Computed values

Crystal	Symmetry	System	Functional	Remark	Result
W	Im-3m	randomly placed interstitial O atoms, 3.0 per 100 lattice sites	LDA on PBEsol geometries	-	density of states at the Fermi level 0.48 states/(eV atom)
am-InGaZnO4	-	O atom (of a hydroxyl; neighbours Ga at 1.88 Å (which has 4 O), Zn at 2.09 Å (5 O), Zn at 2.25 Å (5 O); H at 0.974 Å; 0.97 Å from the defect) at interstitial H (charge +1; as a hydroxyl; nearest metals Ga at 2.4 Å, Zn at 2.5 Å, Zn at 2.7 Å, Zn at 2.8 Å and Ga at 3.0 Å), broadening width 1 eV, energies corrected to reproduce the experimental peak in ZnO	r²SCAN with half a core hole	not checked against measurements; a learned potential made the glass	O K-edge absorption cross section at the 1st of 2 peaks 1.68 Mb; absolute height of the 2nd of 2 peaks in the oxygen K-edge absorption spectrum 0.51 Mb
h-BN-like Zn0.67Mg0.33O with 2.08% Ge and 2.08% compensating vacancies on the cation sublattice, constrained to be planar	-	relaxed lattice parameters and positions (zero stress), one Zn30Mg16GeO48 SQS, no configurational averaging	r²SCAN+rVV10	-	effective number of nearest neighbors of O 4.5; mean bond length at O sites 2.023 Å
Co(0001) with a single adatom	-	reaction CoCl2* + CO(g) → CoCl2(CO)* at the added Co atom (originally bonded to 3 Co), 1.31 nm² supercell	RPBE//r²SCAN+rVV10	not checked against measurements; a state may be metastable	ligand uptake energy (negative = exothermic) -0.98 eV
V_O near the HfO2/Si(001) interface	-	bottom Si(001)/a-HfO2 interface #2, 3.2 Å into the a-HfO2, site bonded to 3 Hf	HISS	one site in one model; not converged with the cell's size; a lower structure may be missing; the same calculation in HSE06 missed its lab check	effective electron correlation energy, U_eff, of the defect in charge state +1 0.84 eV
amorphous In-Ga-Zn-O (In:Ga:Zn = 5:1:6)	-	O atom (bonded to 2 In and 2 Zn; 3.88 Å from the defect) at an O vacancy (charge +2; the missing O was bonded to 1 In and 3 Zn; nearest metals Zn at 2.0 Å, In at 2.3 Å, Zn at 2.4 Å, Zn at 2.5 Å and In at 3.6 Å)	r2SCAN	such values missed their lab check; a learned potential made the glass	¹⁷O quadrupolar coupling constant C_Q -3.08 MHz; quadrupolar asymmetry parameter η_Q 0.21
clean Ru(0001) surface after uptake of 4.0 Cl atoms/nm²	-	reaction 1/2 Cl2(g) → Cl(surface), 0.76 nm² supercell	r²SCAN+rVV10	this method missed its lab check	mean differential reaction energy over the range from zero to this coverage -2.83 eV; coverage-averaged reaction energy, 1.3 nm⁻² → this coverage -2.84 eV
beta-silicon nitride	-	interstitial Si, charge +1, spin 1/2, about S6 symmetry, nucleus: N with 3 Si at 1.73 to 1.74 Å, 3.25 Å from the atom with the most spin, mean of 6 alike	HSE06	-	smallest-magnitude principal value of the ¹⁴N hyperfine tensor 1.58 MHz; ¹⁴N principal hyperfine coupling constant (middle by magnitude) 1.61 MHz; largest-magnitude principal component of the nitrogen-14 hyperfine interaction 3.85 MHz; core-polarization contribution to the ¹⁴N isotropic hyperfine coupling constant -0.61 MHz
interface model of monoclinic HfO2(001) on a-SiO2	-	Hf atom (bonded to 6 O at 1.92 to 2.20 Å; 5.3 Å from the defect's centre; 1.2 Å into the monoclinic HfO2 from the interface) at interstitial H (charge +1; 1.5 Å into the amorphous SiO2 from the interface) in a stack	HSE06 ΔSCF	atoms' shifts narrowly missed their lab check; one small model of the interface; the frozen core made Hf's shifts 21% too large in test molecules	shift in the hafnium 4f binding energy from its average in the interior of the monoclinic HfO2 in the structure without the defect -0.06 eV
ferroelectric orthorhombic hafnia	-	Ta substitutional on Hf	r2SCAN	-	nearest-neighbor Ta-O distance (charge state 0) 2.02 Å; Δr(Ta) from the lattice site, q = 0 0.03 Å; nearest-neighbor Ta-O distance (charge state -1) 2.11 Å; Δr(Ta) from the lattice site, q = -1 0.05 Å; nearest-neighbor Ta-O distance (charge state -3) 2.03 Å; Δr(Ta) from the lattice site, q = -3 0.72 Å
2L WS2 (3R, AbA/BcB)	-	biaxial strain of -4%, stacking sequence read from the bottom up, capital letters denote anions	rev-vdW-DF2 with spin-orbit coupling	not checked against measurements	absolute K-point VBM position (referenced to the vacuum above) -5.605 eV; layer-projected weight of the valence band maximum (VBM) on layer 1 from the bottom 1 %; layer-projected weight of the valence band maximum (VBM) on layer 2 from the bottom 99 %; vacuum-aligned CBM at fractional position 0.54 along Γ→K (top-side vacuum reference) -4.391 eV; fraction of the CBM probability density in layer 1 from the bottom 57 %; fraction of the CBM probability density in layer 2 from the bottom 43 %
the gas-phase dissociation CrO2HEt⁺ (rearranged) → CrO2Et⁺ + H	-	-	ωB97M-V//ωB97X-D3(BJ)	not checked against measurements; unsure, as CCSD(T) disagrees; the double hybrid and the other functionals disagree	dissociation energy D_0 4.50 eV
hydroxylated α-Al2O3(0001), with 15.3 bridging OH per nm²	-	reaction O-H* + Si2Cl6 → O-Si(SiCl3)Cl2* + HCl (first ligand exchange; SiCl3 = trichlorosilyl), 1.37 nm² cell	transition-state theory on r²SCAN+rVV10	this method missed its lab check on barriers; a more strongly bound state lies off this path	common logarithm of the rate constant in s⁻¹ for the adsorbed reactant to cross the barrier at 100 °C 2.3; common logarithm of the rate constant in s⁻¹ for the adsorbed reactant to cross the barrier at 200 °C 4.4; common logarithm of the rate constant in s⁻¹ for the adsorbed reactant to cross the barrier at 300 °C 5.8; common logarithm of the rate constant in s⁻¹ for the adsorbed reactant to cross the barrier at 400 °C 6.7
the gas-phase dissociation SOF⁺ → SF + O⁺	-	-	ωB97M-V//ωB97X-D3(BJ)	not checked against measurements; unsure, as CCSD(T) disagrees	dissociation energy D_0 9.41 eV
dissociation of SiF2N(CH3)2* into SiFN(CH3)2* and F* on Si-terminated hexagonal MoSi2(10-11)	-	-	RPBE//rev-vdW-DF2	the surface itself rearranges; the barrier may be too low, as DFT didn't follow the whole path	activation barrier relative to the adsorbed reactant 0.87 eV
silicon	-	Sb–H complex (Sb_Si–H_i), charge 0, atom: Si with 1 H at 1.56 Å, 3 Si at 2.33 Å and 1 Sb at 2.88 Å, 1.6 Å from the defect	r²SCAN ΔSCF	such values missed their lab check; one k-point can split like atoms by about 0.3 eV; the frozen core may make Si's shifts 10 to 20% too large	initial-state term of ΔE_B(Si 2p) (defective minus perfect crystal) -0.17 eV; ΔE_B(Si 2p) due to final-state effects (vs. the pristine host) 0.03 eV